{"formula": "Ge4Si2SnTi", "sg": "P2221", "case": "2 + 2 superlattice", "xc": "PBE", "mean Ti–neighbor distance (4 nearest neighbors) [Å]": 2.545}